Simulation summary

According to PET-MAD-S 1.6 (machine-learned potential), ZrSi<sub>3</sub>C<sub>2</sub>Ge<sub>2</sub> (space group P3m1) has an enthalpy of formation of 0.14 eV atom⁻¹. At the PBE+D3(BJ) level, ordered In<sub>0.5</sub>Ga<sub>0.5</sub>Se (space group P-6m2) shows an enthalpy of formation of -0.50 eV atom⁻¹. At the PW91 level, W<sub>2</sub>ZrN<sub>3</sub> (tungsten zirconium nitride) (space group P3m1) (remark: doubtful: it includes the strain energy of another functional's geometry) shows an enthalpy of formation of -0.64 eV atom⁻¹. According to DFT (PBE), double perovskite strontium aluminum tantalate has an enthalpy of formation of -3.08 eV atom⁻¹. According to PBE+U, Li2Ni2BiO6 (space group C2221) has an enthalpy of formation of -1.51 eV atom⁻¹. At the BLYP level, Cd<sub>3</sub>SnS<sub>4</sub> (cadmium tin sulfide) (space group Cmmm) (remark: doubtful: it includes the strain energy of another functional's geometry) shows an enthalpy of formation of -0.48 eV atom⁻¹. According to PBE+U, AgFe2BiO4 (space group P4/nmm) has an enthalpy of formation of -1.25 eV atom⁻¹. According to r2SCAN meta-GGA, CoNi<sub>3</sub>Ge<sub>2</sub>Si<sub>2</sub> (space group Pm) (remark: doubtful: it includes the strain energy of another functional's geometry) has an enthalpy of formation of -0.34 eV atom⁻¹.